Simulation summary

## AlGa₃Se₂Te₂, 2D form
PBEsol results
remark: doubtful
valence band maximum below the vacuum level: 5.15 eV

## NiSi₂Ti (100) surface [Pmn2₁], d_slab = 5.7 Å
vdW-DF-cx results
work function Φ: 4.35 eV

## α-SnO [P4/nmm], sheet, 2 layers
r2SCAN+D3(BJ) results
cleavage energy Ecl: 0.49 J/m²

## rocksalt tin monotelluride [Fm-3m]
HSEsol results
calculated smallest valence-to-conduction band gap at the same k-point: 0.218 eV
experiment: band gap = 0.18 eV (NaCl type, at L)

## zincblende GeSi, indium atom occupying a silicon lattice site (In_Si), 1 in every 27 substituted
HSE06 results
remark: doubtful: the step to a band edge, which was taken from another method's bands, may not hold here
calculated energy separation between the highest filled and lowest empty states: 0.000 eV

## MnP₂S₆Sn [C2], 2D form, 2-layer slab
r2SCAN+rVV10 results
hole effective mass (harmonic mean over directions): 0.848 m_0
largest single-site spin moment (m_max): 4.376 μ_B

## GaLi₂Pt [F-43m]
PET-MAD-S 1.6 (machine-learned potential) results
ΔHf: -0.70 eV atom⁻¹

## Na2VBiO6 [R3]
mBJ results
remark: doubtful
me*: 0.93 m_0

## sinoite (disilicon dinitride oxide)
HSE06@PBE results
calculated largest energy gap near the Fermi level: 6.533 eV
calculated energy separation between the highest filled and lowest empty states: 6.533 eV

## BeS₃Zn₂ [P3m1]
LDA results
calculated E_gap: 2.56 eV

## GaIn₂P₃ (11-20) surface [P3m1], d_slab = 8.1 Å
PBEsol results
valence band maximum below the vacuum level: 5.28 eV

## Pt2SSe3 [P3m1], neutral S vacancy, 24-atom cell
LDA results
average DOS within approximately ±0.4 eV of the Fermi level: 0.314 states/eV per atom

## GdInO₆Sc₂ [P-3m1]
PBE results
ΔHf: -2.86 eV atom⁻¹

## Ge₇SiSn₄ [P3m1], neutral tin-on-germanium antisite (Sn_Ge) (site 1 of 7), 36-atom cell, chemical potentials of the pure elements
PBEsol results
formation enthalpy: 0.27 eV

## zincblende zinc(II) sulfide (110) surface, d_slab = 7.7 Å
PBE results
calculated E_gap: 2.42 eV
experiment: bulk ZnS (β, F-43m): band gap = 3.6 eV (0 K)

## IrMn (110) surface [P4/mmm], d_slab = 9.2 Å
LDA results
remark: doubtful
surface energy γ: 3.72 J/m²